When Sc3ZnAlIn (I4/mmm) is calculated with LDA (remark: doubtful: it includes the strain energy of another functional's geometry), the energy of mixing from Sc3ZnAl2 and Sc3ZnIn2 in the P4/mmm structure is 11.98 meV/atom.